Calculated properties

We ran r²SCAN on tin incorporated on the hafnium sublattice (Sn_Hf) in m-hafnium(IV) oxide (total magnetization (μB): 0 for q = 0, 1 for q = -1) (remark: one charge is never the lowest (negative U); from an extrapolated curve; such values missed their lab check) and found that its Franck–Condon energy EFC in final charge state -1, from the ground-state geometry of initial charge state 0 is 0.90 eV and its Huang–Rhys factor in charge state -1, starting from the geometry of charge state 0 is 19. We ran HSE06 on interstitial iridium (Ir_i) in alpha-quartz silicon(IV) oxide (μ_tot(q = +3) = 0 μB, μ_tot(q = +2) = 1 μB, q = +2 in a metastable atomic configuration) (remark: a lower electronic state was found; an unsure charge correction; such values missed their lab check) and found that its Franck–Condon energy EFC in final charge state +3, from the ground-state geometry of initial charge state +2 is 1.63 eV, its Huang–Rhys factor in charge state +3, starting from the geometry of charge state +2 is 72, its effective vibrational energy ħΩ of the charge +3 state along the +3/+2 configuration coordinate is 19 meV, its Franck–Condon energy EFC in final charge state +2, from the ground-state geometry of initial charge state +3 is 1.71 eV, its Huang–Rhys factor in charge state +2, starting from the geometry of charge state +3 is 94 and its effective vibrational energy ħΩ of the charge +2 state along the +3/+2 configuration coordinate is 15 meV. When lead incorporated on the silicon sublattice (Pb_Si) in β-trisilicon tetranitride (total magnetization (μB): 0 for q = 0, 1 for q = -1) is calculated with HISS (remark: one charge is never the lowest (negative U); such values missed their lab check), the Franck–Condon energy EFC in final charge state 0, from the ground-state geometry of initial charge state -1 is 1.10 eV, the Huang–Rhys factor in charge state 0, starting from the geometry of charge state -1 is 17, the effective vibrational energy ħΩ of the charge 0 state along the 0/-1 configuration coordinate is 56 meV, the Franck–Condon energy EFC in final charge state -1, from the ground-state geometry of initial charge state 0 is 1.05 eV, the Huang–Rhys factor in charge state -1, starting from the geometry of charge state 0 is 18 and the effective vibrational energy ħΩ of the charge -1 state along the 0/-1 configuration coordinate is 51 meV. When interstitial platinum (Pt_i) in 4H-carborundum (P6_3mc) (total magnetization (μB): 0 for q = +2, 1 for q = +1) is calculated with r²SCAN (remark: such values missed their lab check), the Franck–Condon energy EFC in final charge state +2, from the ground-state geometry of initial charge state +1 is 0.59 eV, the Huang–Rhys factor in charge state +2, starting from the geometry of charge state +1 is 21, the effective vibrational energy ħΩ of the charge +2 state along the +2/+1 configuration coordinate is 24 meV, the Franck–Condon energy EFC in final charge state +1, from the ground-state geometry of initial charge state +2 is 0.45 eV, the Huang–Rhys factor in charge state +1, starting from the geometry of charge state +2 is 17 and the effective vibrational energy ħΩ of the charge +1 state along the +2/+1 configuration coordinate is 22 meV.